First-principles data

1. SnPd₂Cu (space group Fm-3m): MS0 atomic volume 15.0 Å^3/atom